antipolar orthorhombic HfO2 (space group Pbca) in which lanthanum and gadolinium substitute for 3.12% and 3.12% of the cations, respectively, and 1.56% of the oxygen sites are left empty to compensate (stress-free, one quasi-random Hf30LaGdO63 cell) was studied in r2SCAN+rVV10, where its ECN of O equals 3.4 and its average first-shell bond length of O equals 2.136 angstrom.
Within ωB97M-V//ωB97X-D3(BJ), the gas-phase dissociative ionization e⁻ + MoCl2(OEt) → MoCl(OEt) + Cl⁺ + 2 e⁻ (remark: not checked against measurements) is found to have a 0 K thermochemical threshold energy of 17.23 eV.
The etch step (*Si)GeCl3 + HF(g) → *SiH + GeCl3F(g) (HF breaking the last Ge-Si back bond) on Si(111):H with one H per top Si (1.15 nm² cell) was studied in ωB97M-V//r2SCAN+rVV10 (remark: not checked against measurements), where its adsorption energy before reaction (negative if bound) equals -0.24 eV, its reaction energy at infinite separation of both reactants and products equals 0.35 eV, its ΔE_rxn (separated reactants → adsorbed products, before desorption) equals 0.05 eV and its E_des of the gaseous product equals 0.30 eV.
RuO4 adsorbed on 4H-SiC(0001), with one OH on each top Si atom (0.98 nm² cell) was studied in r2SCAN+rVV10 (remark: an electron probably moves on adsorption; on the hexagonally stacked one of this polytype's two terraces), where its Δμz of the cell on adsorption, with z along the outward normal and positive meaning positive end outward equals -0.02 e Å, its zero-point correction to the adsorption energy, ΔE_ZPE equals 0.01 eV and its harmonic ΔS of adsorption at 250 °C and 1 bar equals -137 J/(mol K).
Within HSE06 on r2SCAN geometries, an O atom (bonded to 1 Ga and 2 Zn; to 1 Ga and 3 Zn without the defect; 1.77 Å from the defect) at interstitial H (charge -1; as a hydroxyl; nearest metals Zn at 2.3 Å, Zn at 2.4 Å, Ga at 3.0 Å, In at 3.0 Å and Zn at 3.0 Å) in InGaZnO4 (amorphous, low density, 5.53 g/cm³) (remark: such values missed their lab check; a learned potential made the glass; metals trap two of the electrons, and in HSE06 such forms are almost never as stable as charge +1; includes a lasting rearrangement of the glass; the sign means little, as η is near 1) is found to have a C_Q (e²qQ/h) of ¹⁷O of -4.06 MHz.
Within rev-vdW-DF2, an antiparallel bilayer of MgCl2 on H-MoTe2 midway between AbA BaC and AbA CbA stacking (sites lettered from the bottom, anions in capitals, strained to a common lattice) (remark: not checked against measurements) is found to have a potential step (top vacuum minus bottom vacuum) of 163.6 mV.
a free pair of neutral sodium and thallium atoms (lowest electronic state found, the interaction energy over the bare nuclei's repulsion) was studied in scalar-relativistic r2SCAN (remark: not checked against measurements), where its φ(r = 0.6 Å) equals 0.0354, its φ(r = 0.7 Å) equals 0.0245 and its φ(r = 0.8 Å) equals 0.0175.
Within r2SCAN+rVV10, polar orthorhombic (Pca21) ZrO2 with B on 12.5% of the cation sites and compensating vacancies on 3.12% of the O sites (stress-free, one quasi-random Zr28B4O62 cell, uniform polarization reversal with oxygen crossing the cation planes, through Pbcm) (remark: the polar phase is strongly distorted) is found to have an average volume per cation in the transition-state structure of 33.37 Å^3 and a theoretical band-gap energy (at the transition state) of 3.9 eV.
Within ωB97M-V//r2SCAN+rVV10, N2H4 on fluorinated m-HfO2(-111), surface F density 18.3 × 10¹⁴ cm⁻² (coverage 0.76 per nm², intact) (remark: not checked against measurements; the surface is metastable, as it has a lower form; a bond of the surface opens) is found to have an E_slab+ads − E_slab − E_ads,free of -1.66 eV.
Al(CH3)Cl on Al-terminated gamma-TiAl(110) was studied in rev-vdW-DF2, where its shortest adsorbate-to-substrate Al–Ti bond distance equals 2.66 angstrom, its nearest-neighbor distance from adsorbate Al to surface Al equals 2.86 angstrom, its shortest adsorbate-to-substrate Cl–Al bond distance equals 2.35 angstrom, its Al-C bond length of the adsorbed species equals 1.98 angstrom, its C-H bond length of the adsorbed species equals 1.10 angstrom and its Al-Cl bond length of the adsorbed species equals 2.44 angstrom.
The reaction HfCp(NMe2)3 → C11H22HfN3* + H* (by C-H scission; HfCp(NMe2)3 = (cyclopentadienyl)tris(dimethylamido)hafnium) at a full inhibitor layer of butanal (bound by butanal → C4H7O* + ½ H2; 3.8 per nm²), less one molecule per cell, on clean (0001) surface of ruthenium (1.57 nm² cell, gas at 10 Pa) was studied in transition-state theory on r2SCAN+rVV10 (remark: not checked against measurements; assumes that the H is carried off; with estimated vibrations), where its log10 of the net rate per site in s⁻¹ at 150 °C, ignoring competing reactions equals 0.8, its log10 of the net rate per site in s⁻¹ at 250 °C, ignoring competing reactions equals -0.7 and its log10 of the net rate per site in s⁻¹ at 350 °C, ignoring competing reactions equals -1.7.
Within B3LYP-D4/C-PCM, the first activated complex formed when an aqueous HF2⁻ ion breaks the germanium–silicon bond of the SiGe model compound Ge(SiH3)(OH)2-SiH3 (2 further explicit waters, etchant at 1 mol/L, associative path; at this point: Ge-F forms and 3 H transfers) is found to have a Ge–Si(leaving group) distance of 2.398 angstrom, an absolute value of the imaginary frequency of 973 cm^-1, a r(Ge–F, forming) of 2.895 angstrom and an angle between the forming bond and the leaving-group bond of 69 degrees.
Within optB88-vdW//rev-vdW-DF2, the reaction Ir(EtCp)(cod)(g) + 81/4 O2(g) → Ir(s) + 15 CO2(g) + 21/2 H2O(g) (cod: 1,5-cyclooctadiene) (remark: this method missed its lab check, putting depositions too far uphill) is found to have a ΔE_rxn (electronic) of -83.89 eV, a Gibbs free energy of reaction at 200 °C and 1 bar partial pressure of each gas of -86.22 eV, a Gibbs free energy of reaction at 300 °C and 1 bar partial pressure of each gas of -86.80 eV and a Gibbs free energy of reaction at 400 °C and 1 bar partial pressure of each gas of -87.39 eV.
Within r2SCAN on r2SCAN+rVV10 geometries, intact adsorbed CF2 on hydroxylated α-Al2O3(0001), with 15.3 bridging OH per nm² (coverage 0.73 per nm²) is found to have a ΔVL on adsorption with respect to the adsorbate-free substrate of 0.72 eV.
the reaction GaFI2(g) + e⁻ → GaFI(g) + I⁻(g) was studied in PBE0-D3(BJ)//ωB97X-D3(BJ) (remark: not checked against measurements), where its 0 K thermochemical threshold energy equals -0.15 eV.
Within HSE06 on r2SCAN geometries, an O atom (bonded to 1 In and 2 Ga; 3.05 Å from the defect) at an O vacancy holding two H (charge +2; as one H on metal and a hydroxyl; the missing O was bonded to 1 In, 1 Ga and 2 Zn; nearest metals In at 2.0 Å, Zn at 2.2 Å, Zn at 2.4 Å, Ga at 2.6 Å and Zn at 3.5 Å) in amorphous In-Ga-Zn oxide (In:Ga:Zn = 1:1:2) (remark: such values missed their lab check; a learned potential made the glass; includes a lasting rearrangement of the glass) is found to have a C_Q (e²qQ/h) of ¹⁷O of 6.05 MHz.
the gas-phase reaction Bi(NEtMe)3 + NH3 → Bi(NH2)(NEtMe)2 + HNEtMe was studied in CCSD(T)//PBE0-D3(BJ) (remark: not checked against measurements), where its heat of reaction at 298 K (ΔH, negative if exothermic) equals 8.2 kJ mol⁻¹.
Within scalar-relativistic MP2, an isolated pair of neutral Mo and W atoms (lowest electronic state found, relative to the separate atoms) (remark: not checked against measurements; lacks spin-orbit coupling, which matters here; less sure, as one determinant describes the pair poorly; far from CCSD(T), as second order isn't enough) is found to have a V(r = 1.4 Å) of 18.69 eV and a V(r = 1.5 Å) of 6.714 eV.
one Ca atom on free-standing monolayer 1H-WS2 with two neighbouring empty S columns was studied in RPBE on r2SCAN+rVV10 geometries (remark: not checked against measurements; assumes that the spin changes freely), where its permeation barrier across the sheet, referenced to the landing site equals 4.70 eV.
Within transition-state theory on r2SCAN+rVV10 (no better than guessing on published processes), the initial uptake of (2,4-dimethylpentadienyl)(ethylcyclopentadienyl)ruthenium after the inhibitor bis(dimethylamino)dimethylsilane (100 Pa; a layer with a one-molecule gap in each cell wherever it stays) on bare TiN(100) vs. a-SiO2, σ(OH) = 4.1 nm⁻² (precursor at 10 Pa) (remark: this method missed its lab check on sticking probabilities; first steps on ideal surfaces, not a film's selectivity; one patch of a glass that a learned potential made; the slab has a lower form; this approach missed its lab check on selectivity; uptake on SiO2 is rough; uptake on TiN(100) is rough) is found to have a log10 of the uptake rate ratio, TiN(100) versus SiO2, 150 °C of -8.1 and a log10 of the uptake rate ratio, TiN(100) versus SiO2, 250 °C of -7.8.
the homogeneous gas reaction in which RuF5 and Al(CH3)3 swap ligands to yield Ru(CH3)F4 and Al(CH3)2F was studied in CCSD(T)//ωB97X-D3(BJ) (remark: not checked against measurements), where its heat of reaction ΔH at 298 K equals -319.4 kJ mol⁻¹.
The H_i-P_Si associate in zinc-blende SiGe (an ordered alloy, charge +1, spin 1/2, about C3v symmetry, nucleus: Ge with 4 Si at 2.39 to 2.40 Å, 8.27 Å from the atom with the most spin, mean of 3 alike) was studied in HSE06 (remark: this charge is never the stable one; the isotropic part lacks core polarization), where its ⁷³Ge Fermi contact hyperfine interaction equals -5.73 MHz and its ⁷³Ge anisotropic hf coupling A_aniso (A∥ = A_iso + 2A_aniso) equals -0.26 MHz.
the gas-phase ligand exchange Cu(hfac)(vtms) + AlH3 → CuH(vtms) + AlH2(hfac) (hfac: hexafluoroacetylacetonate, vtms: vinyltrimethylsilane, SiC5H12) was studied in ωB97X-D3(BJ), where its reaction entropy ΔSr (298 K, 1 bar) equals 30.1 J/(mol K) and its zero-point energy correction to the reaction enthalpy equals 5.6 kJ mol⁻¹.
Within rev-vdW-DF2, benzotriazole adsorbed on bare Co(0001) (coverage 1.19 per nm², intact) is found to have a shortest C(adsorbate)-Co(surface) bond length of 2.02 angstrom.
Within r2SCAN-D4/SMD//B3LYP-D4 with no outer waters and a literature proton hydration energy, the aqueous [IrCl3(H2O)3]⁺/[IrCl3(H2O)3] redox couple (remark: the same calculation in ωB97M-V/SMD missed its lab check; the method's mean absolute error on like measurements is 0.26 V) is found to have a standard reduction potential on the SHE scale of 1.44 V.
Within HSE06-D3(BJ)//r2SCAN+rVV10, the reaction H2(g) + Cl* → H* + HCl(g) (exchange with a surface group; the molecule's H atom bonds to the surface group's Cl atom, and the rest of the molecule stays on the surface) at a surface Ga atom at the trench's edge on β2(2×4) GaAs (001) slab with an otherwise bare surface (a neighbouring As bears H, 2.55 nm² cell) (remark: not checked against measurements) is found to have a ΔE‡ (from the adsorbed state) of 1.52 eV, a ΔETS with reactants at infinite separation as reference of 1.38 eV, a reverse activation energy from the adsorbed products of 0.86 eV and a ΔE‡_overall, largest rise from any state to a subsequent one, desorption step included of 1.52 eV.
A C atom (in C7H12NOZr; bonded to 3 H and N; one of 2 alike) of the adsorbed product of the step O-Zr(C5H5)(NMe2)2* + H2O → O-Zr(C5H5)(NMe2)(OH)* + HNMe2 (earlier: ZrCp(NMe2)3 binds at O-H and loses NMe2 as HNMe2) on hydroxylated m-ZrO2(-111) slab with 4.5 bridge-bonded OH per nm² of surface (coverage 0.75 per nm²) was studied in HSE06 ΔSCF on r2SCAN+rVV10 geometries (remark: its lab check passed, but had no case like this; the product may have lower forms), where its BE(C 1s) relative to E_vac of the surface prior to adsorption (single-line experimental calibration) equals 290.06 eV.
H* on Mo(321) with 9.0 pre-adsorbed C* per nm² (1.11 nm² cell) was studied in rev-vdW-DF2 (remark: the surface itself rearranges; the search may have missed a lower arrangement of the layer; may include a further rebuilding of the surface), where its shortest adsorbate-to-substrate H–Mo bond distance equals 1.89 angstrom.
H loss from cyclic C(CHCH)CHCHCHCH* to cyclic C(CHC)CHCHCHCH* and adsorbed H on Al-terminated RuAl(100) was studied in rev-vdW-DF2, where its length of the breaking C-H bond in the transition state equals 1.82 angstrom, its magnitude of the imaginary frequency at the transition state in the rigid-slab approximation equals 702 cm^-1, its total net Bader charge of the adsorbed species in the TS geometry equals -2.83 e and its ZPE correction to the forward barrier equals -0.17 eV.
Within ωB97M-V//ωB97X-D3(BJ), gaseous Si2HCl5 (name: pentachlorodisilane) (remark: not checked against measurements) is found to have an E(neutral) − E(anion) at the anion's equilibrium geometry of 2.47 eV.
Within PBE0-D3(BJ)//ωB97X-D3(BJ), the gas-phase dissociation SnMe2(OMe)2 → SnMe(OMe)2 + CH3 (remark: not checked against measurements) is found to have a BDE(0 K) of 2.78 eV.
Within rev-vdW-DF2, an adlayer of SiCl on Si-terminated Mo3Si(110) (1.35 nm² cell) (remark: not checked against measurements) is found to have a Ē_f per adsorbate (θ = 0.7 nm⁻², zero of energy: SiH4(g), HCl(g), H2(g)) of -1.50 eV, a Ē_f per adsorbate (θ = 3.0 nm⁻², zero of energy: SiH4(g), HCl(g), H2(g)) of -1.59 eV, a Ē_f per adsorbate (θ = 4.4 nm⁻², zero of energy: SiH4(g), HCl(g), H2(g)) of -1.54 eV, a Ē_f per adsorbate (θ = 5.9 nm⁻², zero of energy: SiH4(g), HCl(g), H2(g)) of -1.49 eV, a Ē_f per adsorbate (θ = 7.4 nm⁻², zero of energy: SiH4(g), HCl(g), H2(g)) of -1.42 eV and a Ē_f per adsorbate (θ = 8.9 nm⁻², zero of energy: SiH4(g), HCl(g), H2(g)) of -1.30 eV.